Computed values

compound	space group	theory	E_mix (ref. Sn₃Si₂Ge and Pb₃Si₂Ge, both Imm2) [meV atom⁻¹]
Sn3Pb3Si4Ge2	Cm	HISS	8.453